cesium magnesium chloride (Cs2MgCl4) (I4/mmm), (100) facet, 7.6 Å film by PET-MAD-S 1.6 (machine-learned potential) => surface formation energy 0.25 J/m²
Au-Ag-Sn compound AuAgSn2 (P2_1/m), (001) facet, 14.1 Å film by r2SCAN meta-GGA => surface formation energy 0.44 J/m²
lead tin sulfide (PbSnS3) (Pnma), (010) facet, 3.9 Å film by PET-OMat-S (machine-learned potential) => surface formation energy 0.10 J/m²
Ba-Sr-Zn compound BaSr2Zn (P4/mmm), (110) facet, 5.6 Å film by r2SCAN meta-GGA => surface formation energy 0.39 J/m²
Mg-Sc-Ga compound MgScGa (P6_3/mmc), (10-10) facet, 8.2 Å film by optB88-vdW (remark: doubtful: it includes the strain energy of another functional's geometry) => surface formation energy 1.58 J/m²
magnesium yttrium arsenide (Mg2YAs2) (P-3m1), (11-20) facet, 10.7 Å film by DFT (PBEsol) => surface formation energy 0.93 J/m²
zirconium ruthenium aluminum carbide (Zr4RuAlC2) (P-6m2), (11-20) facet, 4.9 Å film by DFT-LDA (remark: doubtful: it includes the strain energy of another functional's geometry) => surface formation energy 2.42 J/m²
BaGeP2(110) surface (I-42d), 20.3 Å film by r2SCAN+SOC (remark: doubtful: it includes the strain energy of another functional's geometry) => surface formation energy 0.49 J/m²